Crystal	System	Functional	Remark	Segregation energy from substitutional solution in bulk iridium (negative when the solute is bound) [eV]
sigma-5 (310)[001] symmetric tilt grain boundary in fcc Ir with In impurity	Ir substitutional site, 1.8 Å off the boundary plane, 1 solute/0.94 nm²	DFT (r2SCAN)	this method missed its lab check	-0.25